Calculations on m-HfO2 (P21/c) (in-plane lattice fixed to the polar phase's (101) plane at 0% biaxial strain, most stable orientation of this phase) with r2SCAN+rVV10 (remark: the monoclinic phase is strongly distorted) yield a mean Hf charge state from Bader partitioning, positive for electron loss of 2.74 e and a mean O charge state from Bader partitioning, positive for electron loss of -1.37 e.
With r2SCAN+rVV10, we obtain for oxygen-deficient m-Hf0.75Zr0.25O2, S.G. P21/c, 1.56% of the oxygen sublattice vacant without charge compensation (zero stress, one Hf24Zr8O63 special quasirandom structure (SQS)) a mean Hf charge state from Bader partitioning, positive for electron loss of 2.72 e, a mean Zr charge state from Bader partitioning, positive for electron loss of 2.54 e and a mean O charge state from Bader partitioning, positive for electron loss of -1.36 e.
With r2SCAN+rVV10, we obtain for tetragonal (P42/nmc) Hf0.75Zr0.25O2 with uncompensated vacancies on 3.12% of the O sites (stress-free, one quasi-random Hf24Zr8O62 cell) a mean Hf charge state from Bader partitioning, positive for electron loss of 2.73 e, a mean Zr charge state from Bader partitioning, positive for electron loss of 2.41 e and a mean O charge state from Bader partitioning, positive for electron loss of -1.37 e.
Calculations on the noncentrosymmetric orthorhombic Pca2₁ polymorph of Hf0.5Zr0.5O2 ((111) film, in-plane biaxial strain +2%, a single quasi-random Hf16Zr16O64 configuration) with r2SCAN+rVV10 yield a mean Hf charge state from Bader partitioning, positive for electron loss of 2.74 e, a mean Zr charge state from Bader partitioning, positive for electron loss of 2.69 e and a mean O charge state from Bader partitioning, positive for electron loss of -1.36 e.
Calculations on non-crystalline Hf41Si11N48 (nonmagnetic calculation) with DFT (r2SCAN) (remark: a learned potential made the glass) yield a Bader charge of hafnium, averaged over all Hf atoms of 2.19 e, a Bader charge of nitrogen, averaged over all N atoms of -1.85 e and a Bader charge of silicon, averaged over all Si atoms of -0.09 e.
Calculations on the tetragonal P42/nmc phase of HfO2 with 3.12% of the O sublattice left vacant without charge compensation (pseudomorphic to the polar phase's (001) plane biaxially strained by 0%, adopting its own minimum-energy orientation, Hf32O62 cell) with r2SCAN+rVV10 yield a mean Hf charge state from Bader partitioning, positive for electron loss of 2.66 e and a mean O charge state from Bader partitioning, positive for electron loss of -1.37 e.
With r2SCAN+rVV10, we obtain for oxygen-deficient m-HfO2, S.G. P21/c, 1.56% of the oxygen sublattice vacant without charge compensation (pseudomorphic to the polar phase's (111) plane biaxially strained by 0%, adopting its own minimum-energy orientation, Hf32O63 cell) (remark: the monoclinic phase is strongly distorted) a mean Hf charge state from Bader partitioning, positive for electron loss of 2.69 e and a mean O charge state from Bader partitioning, positive for electron loss of -1.37 e.
Calculations on oxygen-deficient m-HfO2, S.G. P21/c, 6.25% of the oxygen sublattice vacant without charge compensation (fully relaxed Hf32O60 supercell) with r2SCAN+rVV10 yield a mean Hf charge state from Bader partitioning, positive for electron loss of 2.56 e and a mean O charge state from Bader partitioning, positive for electron loss of -1.36 e.
With r2SCAN+rVV10, we obtain for oxygen-deficient m-Hf0.5Zr0.5O2, S.G. P21/c, 3.12% of the oxygen sublattice vacant without charge compensation (ε_xx = ε_yy = 0% referred to the polar phase's (111) plane, this phase's own lowest-energy orientation, one SQS realization, Hf16Zr16O62) (remark: the monoclinic phase is strongly distorted) a mean Hf charge state from Bader partitioning, positive for electron loss of 2.73 e, a mean Zr charge state from Bader partitioning, positive for electron loss of 2.54 e and a mean O charge state from Bader partitioning, positive for electron loss of -1.36 e.
Calculations on polar orthorhombic (Pca21) HfO2 with uncompensated vacancies on 4.69% of the O sites (stress-free, Hf32O61 cell) with r2SCAN+rVV10 yield a mean Hf charge state from Bader partitioning, positive for electron loss of 2.61 e and a mean O charge state from Bader partitioning, positive for electron loss of -1.37 e.
Calculations on non-polar orthorhombic (Pbcn) HfO2 with N on 6.25% of the anion sites and compensating vacancies on 3.12% of the O sites (fully relaxed Hf32O58N4 supercell) with r2SCAN+rVV10 yield a mean Hf charge state from Bader partitioning, positive for electron loss of 2.70 e, a mean O charge state from Bader partitioning, positive for electron loss of -1.37 e and a mean N charge state from Bader partitioning, positive for electron loss of -1.71 e.